{"compound": "TmMgGa", "space_group": "P-62m", "method": "r2SCAN, from the optical spectrum", "intraband plasma frequency [eV]": 1.79}
{"compound": "Cu2Sr4O7", "space_group": "Cmmm", "method": "Meep, on r2SCAN+rVV10 with the gap of HSE06", "zone efficiency of a planar lens at 633 nm [%]": 34}